First-principles data

When AlB2N3 (Cmc21) (at 8 GPa) is calculated with MN12-SX, the calculated Eg^dir is 6.301 eV.
We ran hybrid DFT (HSE06) on Ca₂TiO₄ (Pbam) and found that its calculated Eg^dir is 4.334 eV.
When Ga₂AlPSb₂ (P3m1) is calculated with SCAN, the directionally averaged hole effective mass (harmonic mean) is 0.109 m_e.
We ran DFT (LDA) on c-BN (-1% (111) biaxial strain) and found that its strain energy per atom is 4.064 meV/atom and its mean in-plane stress σ∥ (positive = tensile) is -11.58 GPa.
We ran DFT (PBEsol) on LaAlTa₂O₈ (Imm2) and found that its bulk elastic modulus is 152 GPa.
We ran HSE06+D3 on In2Al2SSe3 (Cm) and found that its calculated band-gap energy is 2.16 eV.
We ran DFT (PBEsol) on Cu₄AgAl₅ (P4/mmm) (remark: without LO-TO splitting) and found that its ω_max(Γ) is 282 1/cm.
When ScGaAl₂N₄ (Cmmm) is calculated with TM, the enthalpy of formation is -1.11 eV/atom.
We ran hybrid DFT (HSE06) on Mg₂NiAu₃ (R-3m) and found that its bulk elastic modulus is 109 GPa.
When Ag₂HgGeS₄ (I-42m) (-1% (001) biaxial strain) is calculated with DFT (PBEsol) (remark: doubtful: the gap is so narrow that the bands may be crossed or inverted), the calculated band-gap energy is 0.13 eV.
When Ag₂MnSnSe₄ (I-42m) (keeping the Ag₂CdSnSe₄ lattice) is calculated with DFT (r2SCAN), the largest on-site spin moment is 4.480 μ_B.
We ran PET-OMat-S (machine-learned potential) on ε-TaN (P-62m) (-0.8% (0001) biaxial strain) and found that its lowest optical phonon frequency at Γ (imaginary shown as negative) is 156.4 1/cm.